First-principles data

## amorphous In-Ga-Zn-O (In:Ga:Zn = 2:3:1), In atom (with a share of the trapped electrons; neighbours O at 2.17, 2.20 and 2.29 Å; nearest metal In at 2.92 Å; 4.08 Å from the defect) at an O vacancy holding one H (charge -1; as H on metal; the missing O was bonded to 2 In and 2 Ga; nearest metals Ga at 1.8 Å, In at 2.4 Å, Ga at 2.5 Å, In at 3.1 Å and In at 3.3 Å)
r2SCAN ΔSCF results
remark: not checked against measurements; a learned potential made the glass; it may ionize in a larger cell; metals trap two of the electrons, and in HSE06 such forms are almost never as stable as charge +1; without the cell's charged background, about 0.2 eV higher per unit of positive charge
In 3d BE shift vs. mean In BE of the defect-free film: -0.57 eV

## amorphous form of In2O3, In atom (with a share of the trapped electrons; neighbours O at 2.15, 2.18, 2.19 and 2.32 Å; nearest metal In at 2.88 Å; 2.01 Å from the defect) at an O vacancy (charge 0; the missing O was bonded to 3 In; nearest metals In at 1.8 Å, In at 2.0 Å, In at 2.6 Å, In at 3.5 Å and In at 3.8 Å)
HSE06 ΔSCF on r2SCAN geometries results
remark: not checked against measurements; a learned potential made the glass; the structure isn't a minimum in HSE06
In 3d BE shift vs. mean In BE of the defect-free film: -0.14 eV